Q: What does r2SCAN+rVV10 give for a-Ti0.6Zr0.25Al0.15O1.925 (remark: a learned potential made the glass)?
A: The vibrational specific heat (harmonic, T = 500 K) is 0.738 J/g·K and the vibrational specific heat (harmonic, T = 600 K) is 0.767 J/g·K.